Calculated properties

At the HSE06 on r²SCAN geometries level, a Ga atom (bonded to 4 O at 1.81 to 1.92 Å) in amorphous indium gallium oxide with an atomic In:Ga ratio of 1:5 (defect-free, quenched sample 7) (remark: such values missed their lab check; a learned potential made the glass) shows a quadrupole coupling C_Q of ⁷¹Ga of 18.2 MHz. According to optB86b-vdW on r²SCAN geometries, a bismuth substitutional on nitrogen in tetragonal Nb4N3 [I4/mmm] (the lowest of the inequivalent sites) (remark: not checked against measurements) has a solution energy (against bulk Bi and N2) of 11.03 eV. At the r²SCAN ΔSCF level, an In atom (with a share of the trapped electrons; neighbours O at 2.13, 2.15, 2.23 and 2.28 Å; nearest metal Zn at 2.61 Å; 4.44 Å from the defect) at interstitial H (charge -1; as a hydroxyl; nearest metals Zn at 2.3 Å, In at 2.5 Å, Zn at 2.5 Å, Zn at 2.7 Å and In at 3.0 Å) in amorphous indium zinc oxide with an atomic In:Zn ratio of 1:1 (remark: not checked against measurements; a learned potential made the glass; it may ionize in a larger cell; metals trap two of the electrons, and in HSE06 such forms are almost never as stable as charge +1; includes a lasting rearrangement of the glass; without the cell's charged background, about 0.2 eV higher per unit of positive charge) shows a core-level In 3d binding-energy shift (relative to its element's mean in the defect-free film) of -0.69 eV. At the r2SCAN level, a freestanding 1.9 nm thick membrane with (10-10) surface orientation, made of trigonal Pt2Al3 [P-3m1] (16 atomic layers, both faces Al-terminated, 300 K, current along [1-210], by projection on atomic spheres) shows a share of the ballistic conductance (layer 7 from the top, Al) of 1.4 % and a share of the ballistic conductance (layer 8 from the top, Al/Pt) of 9.8 %. According to r2SCAN, one boron atom introduced into the amorphous WN structure (in one cell, at the highest saddle of the easiest endless path, with nearby atoms N 1.46, W 2.07, W 2.15, W 2.39 Å away, without zero-point energy) (remark: not checked against measurements; an unconverged hop may be higher; for H in metallic glasses such barriers are mostly above the measured ones; a learned potential made the glass) has an activation energy of permeation (per atom, from α-rhombohedral B) of 1.98 eV. According to r²SCAN+rVV10, layered hexagonal (held flat) GaN with Sr on 4.17% of the cation sites and Ti on 4.17% of the cation sites (stress-free, one quasi-random Ga44Sr2Ti2N48 cell) (remark: not checked against measurements) has a lattice constant a of 3.348 Å and a lattice constant c of 4.698 Å. According to RPBE//r²SCAN+rVV10, the ligand transfer F* + Hacac → acac* + HF, which hands acac to a top In atom (originally bonded to 3 O and 3 F) on fluorinated bixbyite In2O3(111) with 3.4 F/nm² (1.78 nm² cell) (remark: r2SCAN+rVV10 missed its lab check on barriers; a barrierless path may exist; no saddle was found; the barrier may be largely the molecule's release from another site; the ligand ends on another atom; the reagent may bind far more strongly at the surface's O) has an activation barrier (from the adsorbed state) of 0.33 eV. At the transition-state theory on HSE06-D3(BJ)//r²SCAN+rVV10 level, the reaction O-WF5* + BH3 → O-WHF4* + BH2F (ligand swap with a co-reactant; following O-H* + WF6 → O-WF5* + HF; the grafted W is bonded to one O of the surface) on α-cristobalite SiO2(101) with 4.9 single silanols per nm² (1.63 nm² cell) (remark: not checked against measurements; a higher saddle may lie on the way; a lower path may exist; the products lie above the transition state) shows a log10 of the rate of crossing the barrier in s⁻¹ (from the gas at 1 Torr, per free site, 200 °C) of 0.6, a log10 of the rate of crossing the barrier in s⁻¹ (from the gas at 1 Torr, per free site, 300 °C) of 0.7, a log10 of the rate of crossing the barrier in s⁻¹ (from the gas at 1 Torr, per free site, 400 °C) of 0.8, a log10 of the rate constant of crossing the barrier in s⁻¹ (from the adsorbed state, 100 °C) of -0.1, a log10 of the rate constant of crossing the barrier in s⁻¹ (from the adsorbed state, 200 °C) of 2.5 and a log10 of the rate constant of crossing the barrier in s⁻¹ (from the adsorbed state, 300 °C) of 4.2. According to DD-PBE0 on HSE06 geometries, a carbon-on-silicon antisite adjacent to an oxygen substitutional on carbon in 4H-SiC [P6_3mc] (4H polytype, charge +1, spin 1/2, on the hexagonal site of C and the quasi-cubic site of Si, about Cs symmetry, nucleus: Si with 4 C at 1.87 to 1.91 Å, 2.67 Å from the atom with the most spin, mean of 2 alike) has a net spin on the atom (in its Voronoi cell) of 0.039 electrons. At the DD-r²SCAN level, As on O's site in alpha-Al2O3 [R-3c] (net spin 0 μB at charge +5 and 1 μB at charge +4) (remark: it has rearranged away from the named sites; an unsure charge correction; such values missed their lab check) shows a vertical emission energy if radiative (electron capture at charge +5) of 5.76 eV, a vertical photoionization energy (electron release from charge +4) of 8.40 eV, a vertical emission energy if radiative (hole capture at charge +4) of 1.75 eV and a vertical photoionization energy (hole release from charge +5) of 4.39 eV. At the rev-vdW-DF2//r²SCAN+rVV10 level, the reaction Ca(NMe2)* + F* → Ca vacancy + CaF(NMe2)(g) at a top Ca atom (originally bonded to 7 F) on CaF2(111) (1.52 nm² cell) (remark: not checked against measurements) shows a desorption energy of the etch product of 5.35 eV. At the PBEsol ΔSCF on r²SCAN+rVV10 geometries level, a surface O atom (bonded to 3 La, and to Al of the adsorbate; 0.3 Å below the adsorbate-free surface's top heavy atom; one of 2 alike) beside the adsorbed product of the step O-H* + O-AlMe(OiPr)* → (O)2Al(OiPr)* + CH4 (earlier: AlMe2(OiPr) monomer binds at O-H and loses Me as CH4) on hydroxyl-covered hexagonal La2O3(0001) bearing 10.0 OH groups per square nanometer (coverage 0.83 per nm²) (remark: its lab check passed, but had no case like this; one of several forms of this termination; the surface is metastable, as it has a lower form; the product may have lower forms; a little less sure, as it converged slowly) shows a core-level O 1s binding energy (from the vacuum level of the adsorbate-free surface, calibrated to one measured line) of 532.88 eV.